Simulation summary

Crystal & Space group & Method & Calculated band gap [eV] \\
\hline
InYTe$_3$ & Ama2 & an optimally tuned hybrid with spin-orbit coupling & 1.59 \\
SbAsSe3 & Pnma & HSE06 hybrid DFT & 0.93 \\
defect chalcopyrite Ga$_2$HgTe$_4$ & - & HSE06 hybrid DFT & 1.48 \\
ScAgTe$_2$ & P$\bar{4}$2$_1$m & HSE06 hybrid DFT & 1.00 \\